{"formula": "a Ga vacancy near the interface of pseudomorphic Al0.5Ga0.5N on GaN(0001)", "case": "4.2 Å into the GaN from interface 2, the N face, (000-1), of GaN against Al0.5Ga0.5N, at a site bonded to 4 N", "xc": "HSE", "remark": "one site in one model; the defect moves or rebonds away from this site; this method missed its lab check", "+3/0 CTL relative to the Al₀.₅Ga₀.₅N VBM [eV]": 1.12, "thermodynamic transition level (+3/0), energy below the conduction band edge of Al₀.₅Ga₀.₅N [eV]": 3.03}